Calculations on tetragonal IrAuSn4 intermetallic in No. 123 with HSE06 yield an average volume per atom of 23.0 Å3/atom.